Calculated properties

| compound | symmetry | system | theory | surface energy [J/m²] |
|---|---|---|---|---|
| FeSi-type RuGe | - | (210) facet | r2SCAN | 1.80 |
| Pb2TiS4 | Pbam | (201) surface | r2SCAN+rVV10 | 0.40 |
| Sr7Nb2O12 | P2/c, #13 | (100) facet | r2SCAN | 0.79 |
| B13C3N12 | P-3m1, #164 | (0001) facet | r2SCAN | 0.06 |
| V3Ni13Cu2 | Cmmm, #65 | (151) facet | r2SCAN | 2.56 |
| Cu4(SeO3)(SeO4)3 | Pm, #6 | (100) facet | r2SCAN+U+rVV10 | 0.42 |
| SrSnTe2 | Fd-3m | (210) surface | r2SCAN | 0.33 |
| Sc3HfN | R-3m, #166 | (0001) facet | r2SCAN | 1.28 |